DFT (r2SCAN) gives cubic Cu [Fm-3m] (under a constant hydrostatic tension of 2 GPa, in tension along [111], other stresses relaxed, stress and strain counted from the hydrostatic state) (remark: past the first instability in r2SCAN) a H(ε = 12.5%) − H(ε = 0) in tension of 95.0 meV atom⁻¹, a H(ε = 15%) − H(ε = 0) in tension of 128.8 meV atom⁻¹, a H(ε = 15.6%) − H(ε = 0) in tension of 137.1 meV atom⁻¹, a H(ε = 16.2%) − H(ε = 0) in tension of 146.1 meV atom⁻¹, a H(ε = 17.5%) − H(ε = 0) in tension of 164.2 meV atom⁻¹ and a H(ε = 20%) − H(ε = 0) in tension of 201.3 meV atom⁻¹.